Calculated properties

PBE run on Sr2HfTiO6 (strontium hafnium titanium oxide) in No. 25, -1.5% equibiaxial strain in (001) finished: effective mass of electrons = 1.75 m₀
optB88-vdW run on CsSrCl3 (cesium strontium chloride) in No. 8, uniaxially strained by -0.75% along [100] (remark: doubtful) finished: effective mass of electrons = 0.40 m₀
GLLB-SC run on Sn2Zn2P3As in No. 5, +2% biaxial strain parallel to (010), zero out-of-plane strain finished: effective mass of electrons = 0.06 m₀
r²SCAN run on Ba2ZrSnO6 (barium zirconium tin oxide) in No. 123 finished: effective mass of electrons = 0.33 m₀
LDA run on cubic perovskite CsCaBr3 in Pm-3m finished: effective mass of electrons = 0.31 m₀
r²SCAN run on TiRuTe in F-43m, +3% biaxial strain in the (111) plane finished: effective mass of electrons = 0.68 m₀
r²SCAN run on LaY5Al2O12 (lanthanum yttrium aluminum oxide) in No. 8, under +2.25% shear between [001] and [010] finished: effective mass of electrons = 0.57 m₀
r²SCAN run on Al5B2P7 in No. 160 finished: effective mass of electrons = 0.37 m₀
PBEsol run on BAlN2 in P-4m2, -1% biaxial strain in the (001) plane finished: effective mass of electrons = 0.43 m₀
PBE run on Sr3Ti2SnO9 in P4/mmm finished: effective mass of electrons = 0.65 m₀
revPBE run on Li2PbWO6 (lithium lead tungsten oxide) in No. 83, using the Li2GeWO6 cell parameters finished: effective mass of electrons = 0.25 m₀
PBEsol run on beta-MgCl2, +0.5% equibiaxial strain in (0001) finished: effective mass of electrons = 0.37 m₀
GFN1-xTB (tight binding) run on GeSi4C5 in P3m1 finished: effective mass of electrons = 0.54 m₀
r²SCAN run on GeBiSb3Te7 in No. 156 (remark: doubtful: the gap is so narrow that the bands may be inverted) finished: effective mass of electrons = 0.07 m₀
TPSS run on ordered MgS0.8Se0.2 in No. 44 finished: effective mass of electrons = 0.25 m₀
LAK run on Ca2TiSnO6 (calcium titanium tin oxide) in No. 38 finished: effective mass of electrons = 0.65 m₀
PBE run on ZnSnO3 (zinc tin oxide) in No. 161, -3.6% equibiaxial strain in (0001) finished: effective mass of electrons = 0.19 m₀
PBEsol run on LaTaO4 (lanthanum tantalum oxide) in No. 13, uniaxially strained by -1% along [001] finished: effective mass of electrons = 1.56 m₀
PBE run on SnSi4C5 in R3m finished: effective mass of electrons = 0.30 m₀
PBE run on InGaAl2Sb4 (indium gallium aluminum antimonide) in No. 115 (remark: doubtful: the gap is so narrow that the bands may be inverted) finished: effective mass of electrons = 0.02 m₀
PBEsol run on YAlN2 in R-3m finished: effective mass of electrons = 0.31 m₀
PBE run on rock-salt KBr in Fm-3m, at 2 GPa finished: effective mass of electrons = 0.37 m₀; vs measured: KBr (rock salt, Fm-3m) at ambient pressure: electron mass = 0.71 m_e (polaron mass)
revPBE run on Mg6Se5Te in No. 156 finished: effective mass of electrons = 0.20 m₀
LDA run on BaSnO2 (barium tin oxide) in No. 99 finished: effective mass of electrons = 0.31 m₀